compound & symmetry & case & theory & remark & result \\
\hline
G-phase MnAl$_{12}$ & - & dilute solid solution of iron & r²SCAN & it replaces Mn & enthalpy of solution at saturation 0.18 eV; change in volume on solute incorporation -2.9 Å³ per solute atom; solute magnetic moment 1.7 μ_B \\
BaZr4(PO4)6 & R-3 & (10-14) surface, ending in O over Zr2O2, from the bulk band edges & r²SCAN & - & valence band maximum below the vacuum level 7.59 eV \\
Ga$_{27}$As$_{26}$N & P1, No. 1 & substitutional carbon on the nitrogen site (CN) & r2SCAN with HSE06 band edges & - & ε(0/-1) − E$_{v}$ 0.02 eV; E$_{c}$ − ε(0/-1) 1.04 eV \\
1T-HfSe$_{2}$ & P$\bar{3}$m1, No. 164 & interstitial hydrogen atom (H$_\text{i}$), under the most favorable growth conditions for the defect & r2SCAN+rVV10 with HSE06 band edges & - & defect formation energy at mid-gap 1.47 eV \\